First-principles data

Crystal  Case  Functional  Remark  Result
a-In–Ga–Zn–O with cation ratio In:Ga:Zn = 10:1:1  O atom (bonded to 3 In and 1 Ga; to 4 In without the defect; 3.62 Å from the defect) at interstitial H (charge +1; as a hydroxyl; nearest metals In at 2.8 Å, Zn at 2.8 Å, In at 2.9 Å, Ga at 3.4 Å and In at 3.7 Å)  r2SCAN meta-GGA  such values missed their lab check; a learned potential made the glass; includes a lasting rearrangement of the glass  ¹⁷O quadrupolar coupling constant C_Q -3.65 MHz; quadrupolar asymmetry parameter η_Q 0.79
amorphous oxide of In and Ga in the atomic ratio 1:1  O atom (bonded to 1 In and 3 Ga; 3.21 Å from the defect) at an O vacancy holding one H (charge -1; as H on metal; the missing O was bonded to 3 In and 1 Ga; nearest metals Ga at 1.7 Å, In at 2.0 Å, In at 2.4 Å, In at 2.7 Å and In at 2.9 Å)  LAK on r²SCAN geometries  such values missed their lab check; a learned potential made the glass; the structure isn't a minimum in HSE06; it may ionize in a larger cell; metals trap two of the electrons, and in HSE06 such forms are almost never as stable as charge +1  ¹⁷O quadrupolar coupling constant C_Q -2.65 MHz